vacuum-separated HfO2 (011) slab containing 5 cation planes and constructed from the antipolar orthorhombic structure (space group Pbca), pristine surface, indexed using lattice parameters 10.0, 5.2 and 5.0 Å
functional: r2SCAN+rVV10
remark: not checked against measurements; it may have no barrier to the lower form; only metastable
surface stress along the cell's 7.25 Å edge (positive if tensile): 7.01 N/m
surface stress perpendicular to the cell's 7.25 Å edge (positive if tensile): 0.79 N/m
magnitude of the shear surface stress along the cell's 7.25 Å edge: 0.01 N/m